First-principles data

aluminium (Fm-3m, No. 225), Hf_Al at the (111) intrinsic stacking fault / r²SCAN (VASP) (remark: this method missed its lab check; the reference site may not be converged) / change in fault energy per 1% of sites, estimated for a dilute random solid solution: -13.2 mJ/m²
scandium trialuminide (Pm-3m, No. 221), substitutional W solute on the Sc site at a coherent (111) twin boundary, a mirror twin / r²SCAN (VASP) (remark: not checked against measurements; the reference site may not be converged; no larger than its uncertainty) / change in the fault energy per 1% of sites (of the Sc sites, estimated for a dilute random solution): 0.0 mJ/m²
osmium (P63/mmc, No. 194), Cd substituting for Os at the I2 intrinsic stacking fault on (0001) / r²SCAN (remark: this method missed its lab check; the reference site may not be converged) / change in fault energy per 1% of sites, estimated for a dilute random solid solution: -48.1 mJ/m²
copper (Fm-3m, No. 225), Fe substituting for Cu at an extrinsic stacking fault (ESF) on (111) / r²SCAN (remark: this method missed its lab check; an electronic state is unsure) / change in fault energy per 1% of sites, estimated for a dilute random solid solution: 1.4 mJ/m²
platinum (Fm-3m, No. 225), Cr_Pt at the (111) intrinsic stacking fault / r²SCAN (remark: this method missed its lab check) / change in fault energy per 1% of sites, estimated for a dilute random solid solution: -2.7 mJ/m²
Rh (Fm-3m), Hf on Rh's site at the coherent twin boundary on (111) / r²SCAN (remark: this method missed its lab check) / change in fault energy per 1% of sites, estimated for a dilute random solid solution: -8.5 mJ/m²
gold (Fm-3m, No. 225), In_Au at the (111) intrinsic stacking fault / r²SCAN (VASP) (remark: this method missed its lab check) / change in fault energy per 1% of sites, estimated for a dilute random solid solution: -3.3 mJ/m²
aluminium phosphide (F-43m, No. 216), Bi_P at the (111) intrinsic stacking fault, charge 0 / r²SCAN (VASP) (remark: not checked against measurements; no larger than its uncertainty) / change in the fault energy per 1% of sites (of the P sites, estimated for a dilute random solution): -0.2 mJ/m²
ruthenium metal (P63/mmc, No. 194), Cu substituting for Ru at the I2 intrinsic stacking fault on (0001) / r²SCAN (remark: this method missed its lab check; the reference site may not be converged) / change in fault energy per 1% of sites, estimated for a dilute random solid solution: -19.7 mJ/m²
indium(III) phosphide (F-43m, No. 216), substitutional Tl solute on the In site at a coherent (111) twin boundary, a rotation twin, charge 0 / r²SCAN (VASP) (remark: not checked against measurements; no larger than its uncertainty) / change in the fault energy per 1% of sites (of the In sites, estimated for a dilute random solution): 0.1 mJ/m²
elemental silver (Fm-3m, No. 225), substitutional Mo solute on the Ag site at a coherent (111) twin boundary / r²SCAN (remark: this method missed its lab check) / change in fault energy per 1% of sites, estimated for a dilute random solid solution: 0.6 mJ/m²
iridium (Fm-3m, No. 225), Sc_Ir at the (111) intrinsic stacking fault / r²SCAN (remark: this method missed its lab check) / change in fault energy per 1% of sites, estimated for a dilute random solid solution: -28.9 mJ/m²
rhenium (P63/mmc, No. 194), P substituting for Re at the I2 intrinsic stacking fault on (0001) / r²SCAN (remark: this method missed its lab check; the reference site may not be converged) / change in fault energy per 1% of sites, estimated for a dilute random solid solution: 36.7 mJ/m²
zirconium (P63/mmc, No. 194), V substituting for Zr at the I2 intrinsic stacking fault on (0001) / r²SCAN (remark: this method missed its lab check) / change in fault energy per 1% of sites, estimated for a dilute random solid solution: -8.9 mJ/m²
Ti (P63/mmc), Mn on Ti's site at the I2 stacking fault on (0001) / r²SCAN (remark: this method missed its lab check; this method probably overstates the magnetism) / change in fault energy per 1% of sites, estimated for a dilute random solid solution: -12.3 mJ/m²
gallium(III) arsenide (F-43m, No. 216), Bi substituting for As at an extrinsic stacking fault (ESF) on (111), charge 0 / r²SCAN (VASP) (remark: not checked against measurements; no larger than its uncertainty) / change in the fault energy per 1% of sites (of the As sites, estimated for a dilute random solution): -0.1 mJ/m²